DFT results

* Bi4As2Se3 (space group P-3m1, no. 164): HSE theoretical least direct gap 0.68 eV
* TiV2O4 (titanium vanadium oxide) (space group Fd-3m, no. 227): HSE theoretical least direct gap 2.01 eV
* Zr3WN6 (zirconium tungsten nitride) (space group Ibca, no. 73): HSE theoretical least direct gap 1.56 eV, theoretical band gap with spin-orbit coupling 1.52 eV
* Cu2CdGeTe2Se2 (space group C2): HSE theoretical least direct gap 0.74 eV, theoretical band gap with spin-orbit coupling 0.61 eV